Computed values

Calculations on BiMg2CrO6 (Cmcm) with r2SCAN+U shifted to the HSE06 gap yield a na(589 nm) of 2.11, a nb(589 nm) of 1.99 and a n (E ∥ c, λ = 589 nm) of 2.17. Calculations on Bi2Cu2O2TeSe (P4mm) with r2SCAN shifted to the HSE06 gap yield a no(589 nm) of 4.54 and a n (E ∥ c, λ = 589 nm) of 4.56. Calculations on LiSrPdF6 (C2) with r2SCAN shifted to the HSE06 gap yield a refractive index at 23° from [001] at a wavelength of 589 nm of 1.58, a nb(589 nm) of 1.60 and a refractive index at 589 nm in a direction 24° from the a axis of 1.64. Calculations on Sr6Mg7H26 (C2/m) with r2SCAN shifted to the HSE06 gap yield a refractive index at 589 nm in a direction 64° from the a axis of 1.99, a refractive index at 25° from [001] at a wavelength of 589 nm of 2.00 and a nb(589 nm) of 2.01. Calculations on CsCaHfF7 (Cmcm) with r2SCAN shifted to the HSE06 gap yield a na(589 nm) of 1.50, a nb(589 nm) of 1.49 and a n (E ∥ c, λ = 589 nm) of 1.49. With r2SCAN+rVV10 shifted to the HSE06 gap, we obtain for C4H18B12 (C2/c) a refractive index approximately perpendicular to (001) at a wavelength of 589 nm of 1.79, a refractive index at 589 nm in a direction 6° from the a axis of 1.82 and a nb(589 nm) of 1.83. Calculations on HfZr2N4 (Cmcm) with r2SCAN shifted to the HSE06 gap yield a na(589 nm) of 3.69, a nb(589 nm) of 3.16 and a n (E ∥ c, λ = 589 nm) of 3.16. Calculations on BaZnTeO5 (C2/c) with r2SCAN shifted to the HSE06 gap yield a refractive index at 22° from [001] at a wavelength of 589 nm of 1.89, a nb(589 nm) of 1.94 and a refractive index at 589 nm in a direction 44° from the a axis of 1.95.